compound  symmetry  case  functional  remark  result
Mg3NiIn3Ge2  P-62m  (10-10) slab, 6.3 Å film  DFT-LDA  doubtful: it includes the strain energy of another functional's geometry  specific surface energy 0.83 J/m2
Ca3La5Se8  R-3m  neutral vacancy on the calcium sublattice (V_Ca), 32-atom cell, from the pure elements  PET-OMat-S (machine-learned potential)  -  defect formation energy 1.69 eV
ThCr2Si2-type RbCo2Se2  I4/mmm  -  DFT (PBEsol)  doubtful: it relaxed to a cell whose proportions differ from the given one's by over 8%  mean atomic volume 19.8 A^3/atom
Zr2AlN  R-3m  (11-20) slab, 9.6 Å film  optB88-vdW  -  work function Φ 2.88 eV